First-principles data

Compound & Symmetry & System & Functional & Remark & Result \\
\hline
Ni$_{2}$Co$_{3}$O$_{8}$ & C2/m & (001) face, top layer 2 O, then 2 Co and, on the other side, top layer 2 O, then Ni & r2SCAN meta-GGA & - & average surface formation energy 1.39 J m⁻²; average isotropic surface stress (positive = tensile) 0.7 N/m \\
bismuth disulfide (BiS$_{2}$) & P2$_{1}$ & (101) face, top layer S, then Bi & r2SCAN+rVV10 & - & outward displacement of the outermost S atoms relative to the slab centre -0.07 Å \\
LiBaAs & P$\bar{6}$m2 & V$_\text{As}$ & r2SCAN+rVV10 with HSE06 band edges & further charges may be stable & ZPL for capture of a valence-band hole (initial charge state +1) 0.70 eV; structural relaxation energy after a defect of charge +1 captures a hole 0.27 eV; ⟨ħω⟩ (h⁺ capture, initial q = +1) 29 meV; lower-bound estimate of the Huang–Rhys parameter S for hole trapping in charge state +1 9.1; crossing-point barrier for nonradiative multiphonon hole capture by the center in charge state +1 0.18 eV; luminescence peak if a centre of charge +1 captures a hole radiatively 0.44 eV \\
rhombohedral lanthanum gallium oxide & R$\bar{3}$c & interstitial La (La$_\text{i}$) diffusion, ion charge: 3, path: the easiest & r2SCAN on a learned potential's paths & - & migration energy 0.45 eV \\